Calculated properties

1. Zr6AsSe2 (Pnnm, No. 58): DFT-r2SCAN Zr 4d PDOS at E_F (states/eV/Zr atom) 0.95, As 4s PDOS at E_F (states/eV/As atom) 0.007, As 4p PDOS at E_F (states/eV/As atom) 0.049, Se 4p PDOS at E_F (states/eV/Se atom) 0.079
2. SrPd5Ag7 (Imm2, No. 44): DFT-r2SCAN Sr 4d PDOS at E_F (states/eV/Sr atom) 0.19, Pd 4d PDOS at E_F (states/eV/Pd atom) 0.41, Ag 4d PDOS at E_F (states/eV/Ag atom) 0.043
3. Y2MnGe2 (C2/m, No. 12): DFT-r2SCAN Y 4d PDOS at E_F (states/eV/Y atom) 0.20, Mn 3d PDOS at E_F (states/eV/Mn atom) 0.13, Ge 4s PDOS at E_F (states/eV/Ge atom) 0.006, Ge 4p PDOS at E_F (states/eV/Ge atom) 0.066
4. LaY3Mn4Si4 (P4mm, No. 99): DFT-r2SCAN La 5d PDOS at E_F (states/eV/La atom) 0.60, La 4f PDOS at E_F (states/eV/La atom) 0.077, Y 4d PDOS at E_F (states/eV/Y atom) 0.48, Mn 3d PDOS at E_F (states/eV/Mn atom) 0.52, Si 3p PDOS at E_F (states/eV/Si atom) 0.059
5. La2Ag4ZnGa3 (P-4m2, No. 115): DFT-r2SCAN La 5d PDOS at E_F (states/eV/La atom) 1.27, La 4f PDOS at E_F (states/eV/La atom) 0.10, Ag 4d PDOS at E_F (states/eV/Ag atom) 0.090, Zn 3d PDOS at E_F (states/eV/Zn atom) 0.009, Ga 4s PDOS at E_F (states/eV/Ga atom) 0.037, Ga 4p PDOS at E_F (states/eV/Ga atom) 0.75
6. PdPt14Sn (Amm2, No. 38): DFT-r2SCAN Pd 4d PDOS at E_F (states/eV/Pd atom) 1.21, Pt 5d PDOS at E_F (states/eV/Pt atom) 1.55, Sn 5s PDOS at E_F (states/eV/Sn atom) 0.099, Sn 5p PDOS at E_F (states/eV/Sn atom) 0.15
7. Hf6ZnGa (P4/mmm, No. 123): DFT-r2SCAN Hf 5d PDOS at E_F (states/eV/Hf atom) 0.97, Zn 3d PDOS at E_F (states/eV/Zn atom) 0.019, Ga 4s PDOS at E_F (states/eV/Ga atom) 0.015, Ga 4p PDOS at E_F (states/eV/Ga atom) 0.17
8. In15Sn4Bi (P4/mmm, No. 123): DFT-r2SCAN In 5s PDOS at E_F (states/eV/In atom) 0.16, In 5p PDOS at E_F (states/eV/In atom) 0.26, Sn 5s PDOS at E_F (states/eV/Sn atom) 0.083, Sn 5p PDOS at E_F (states/eV/Sn atom) 0.52, Bi 6s PDOS at E_F (states/eV/Bi atom) 0.048, Bi 6p PDOS at E_F (states/eV/Bi atom) 0.52